Simulation summary

According to r2SCAN with independent particles and HSE06's gap, at 1064 nm, Ba2SrNbO6H (P1) (gap: HSE06, wavelength: 1064, thickness: 500) has a refractive index at 1064 nm (for photon energies below the direct gap) of 1.95 and a birefringence at 1064 nm (if below the direct band gap) of 0.066.